## lone Mo adatom on an Mn-doped Mo(110) surface (1/4 of top-layer sites substituted)
DFT (PBEsol) results
remark: the added element's arrangement is assumed
closest Mo separation at the diffusion saddle point (lowest-barrier hop): 2.28 angstrom
height above the topmost atom of the clean surface at the saddle point of the lowest-barrier hop: 1.79 angstrom
Bader charge at the saddle point of the lowest-barrier hop: -0.06 e
unsigned Hirshfeld spin moment of the adatom in the transition state for the easiest hop: 0.05 μB